{"formula": "In4Al2P3Sb3", "sg": "P3m1", "case": "+2.25% uniaxial strain along [0001]", "xc": "r²SCAN", "calculated band gap Eg [eV]": 0.0}
{"formula": "GaAsSe2Te", "case": "sheet", "xc": "GLLB-SC", "calculated min. direct gap [eV]": 1.466}